r2SCAN+SOC predicts that cubic V6MoAl (Pm-3) has a density of states within about 0.4 eV of the Fermi level of 1.002 states/eV per atom. DFT-r2SCAN predicts that a neutral Mg-on-Zn antisite (site 1 of 3) in MgZn5O6 (C2/m) (36-atom cell, from the pure elements) has a formation energy of -2.9 eV. DFT-HSE06 gives the (110) surface of PdAl (P213) (3.4 Å film) a work function of 4.4 eV. B3PW91 predicts that a neutral selenium monovacancy (site 1 of 4) in trigonal In3Se2S (P3m1) (48-site supercell) has a computed widest gap near the Fermi level of 1.296 eV and a computed gap between filled and empty levels of 1.296 eV.